DFT results

Y3Ga8Al3 in Immm by DFT-r2SCAN -> ⟨V_Bader⟩(Y) 16.5 Å³, ⟨V_Bader⟩(Ga) 20.9 Å³, ⟨V_Bader⟩(Al) 15.0 Å³
La10Ga3Bi3 in #189 by DFT-r2SCAN -> ⟨V_Bader⟩(La) 28.8 Å³, ⟨V_Bader⟩(Ga) 35.9 Å³, ⟨V_Bader⟩(Bi) 43.4 Å³
Ba2LaRh9 in #166 by DFT-r2SCAN -> ⟨V_Bader⟩(Ba) 21.9 Å³, ⟨V_Bader⟩(La) 20.1 Å³, ⟨V_Bader⟩(Rh) 18.1 Å³
CsSmSe2 in #166 by r²SCAN+rVV10 -> ⟨V_Bader⟩(Cs) 37.4 Å³, ⟨V_Bader⟩(Sm) 18.9 Å³, ⟨V_Bader⟩(Se) 38.2 Å³
La2Fe2In in #71 by DFT-r2SCAN -> ⟨V_Bader⟩(La) 24.9 Å³, ⟨V_Bader⟩(Fe) 21.3 Å³, ⟨V_Bader⟩(In) 28.8 Å³
C10H12N2O5S in P21 by r²SCAN+rVV10 -> ⟨V_Bader⟩(C) 9.3 Å³, ⟨V_Bader⟩(H) 4.9 Å³, ⟨V_Bader⟩(O) 17.7 Å³, ⟨V_Bader⟩(N) 15.6 Å³, ⟨V_Bader⟩(S) 5.8 Å³
CsFe2Cl6 in C2 by r²SCAN+U+rVV10 -> ⟨V_Bader⟩(Cs) 38.8 Å³, ⟨V_Bader⟩(Fe) 12.5 Å³, ⟨V_Bader⟩(Cl) 33.8 Å³
NbCuAl in #38 by DFT-r2SCAN -> ⟨V_Bader⟩(Nb) 16.6 Å³, ⟨V_Bader⟩(Cu) 15.9 Å³, ⟨V_Bader⟩(Al) 10.9 Å³
Ba2CeMoO6 in #87 by r²SCAN+U -> ⟨V_Bader⟩(Ba) 23.1 Å³, ⟨V_Bader⟩(Ce) 15.0 Å³, ⟨V_Bader⟩(Mo) 10.4 Å³, ⟨V_Bader⟩(O) 13.8 Å³
ErAuAl in Pnma by DFT-r2SCAN -> ⟨V_Bader⟩(Er) 16.1 Å³, ⟨V_Bader⟩(Au) 33.6 Å³, ⟨V_Bader⟩(Al) 10.8 Å³
YSc3As4 in #65 by DFT-r2SCAN -> ⟨V_Bader⟩(Y) 14.9 Å³, ⟨V_Bader⟩(Sc) 11.3 Å³, ⟨V_Bader⟩(As) 31.0 Å³
RaAsS3 in #14 by r²SCAN+rVV10 -> ⟨V_Bader⟩(Ra) 30.9 Å³, ⟨V_Bader⟩(As) 15.3 Å³, ⟨V_Bader⟩(S) 31.9 Å³
CsGaSb2 in #15 by r²SCAN+rVV10 -> ⟨V_Bader⟩(Cs) 37.0 Å³, ⟨V_Bader⟩(Ga) 20.8 Å³, ⟨V_Bader⟩(Sb) 41.0 Å³
Ca4Mn3TiO10 in #1 by r²SCAN+U -> ⟨V_Bader⟩(Ca) 12.2 Å³, ⟨V_Bader⟩(Mn) 9.9 Å³, ⟨V_Bader⟩(Ti) 8.4 Å³, ⟨V_Bader⟩(O) 14.6 Å³
Rb3UF8 in #139 by r²SCAN+U -> ⟨V_Bader⟩(Rb) 25.4 Å³, ⟨V_Bader⟩(U) 14.5 Å³, ⟨V_Bader⟩(F) 15.8 Å³
Ba3Zn3Si2 in Cmcm by DFT-r2SCAN -> ⟨V_Bader⟩(Ba) 30.2 Å³, ⟨V_Bader⟩(Zn) 26.1 Å³, ⟨V_Bader⟩(Si) 31.0 Å³
Sc2PoS2 in #71 by r²SCAN+rVV10 -> ⟨V_Bader⟩(Sc) 10.8 Å³, ⟨V_Bader⟩(Po) 47.9 Å³, ⟨V_Bader⟩(S) 29.3 Å³
TaPt6Al in #123 by DFT-r2SCAN -> ⟨V_Bader⟩(Ta) 11.4 Å³, ⟨V_Bader⟩(Pt) 17.4 Å³, ⟨V_Bader⟩(Al) 5.8 Å³
FeGaF5 in #12 by r²SCAN+U -> ⟨V_Bader⟩(Fe) 10.6 Å³, ⟨V_Bader⟩(Ga) 6.2 Å³, ⟨V_Bader⟩(F) 14.2 Å³
Ca2CuHfSe5 in #36 by DFT-r2SCAN -> ⟨V_Bader⟩(Ca) 14.1 Å³, ⟨V_Bader⟩(Cu) 13.6 Å³, ⟨V_Bader⟩(Hf) 13.2 Å³, ⟨V_Bader⟩(Se) 30.7 Å³
Rh2Zn in #8 by DFT-r2SCAN -> ⟨V_Bader⟩(Rh) 15.0 Å³, ⟨V_Bader⟩(Zn) 11.0 Å³
CaRhF6 in #149 by DFT-r2SCAN -> ⟨V_Bader⟩(Ca) 12.1 Å³, ⟨V_Bader⟩(Rh) 10.4 Å³, ⟨V_Bader⟩(F) 15.2 Å³
Ba3Sr2Ca in #65 by DFT-r2SCAN -> ⟨V_Bader⟩(Ba) 54.4 Å³, ⟨V_Bader⟩(Sr) 58.0 Å³, ⟨V_Bader⟩(Ca) 70.8 Å³
Rb4NaNp3S8 in #166 by r²SCAN+rVV10 -> ⟨V_Bader⟩(Rb) 27.7 Å³, ⟨V_Bader⟩(Na) 9.2 Å³, ⟨V_Bader⟩(Np) 20.1 Å³, ⟨V_Bader⟩(S) 33.1 Å³